Simulation summary

RhSr$_{2}$Ge [R3m]; r²SCAN+rVV10; ρλ product along the least favorable axis: 42.9 ×10⁻¹⁶ Ω m²
In$_{5}$Cu [I4/mcm]; r2SCAN; ρλ product along the least favorable axis: 16.2 ×10⁻¹⁶ Ω m²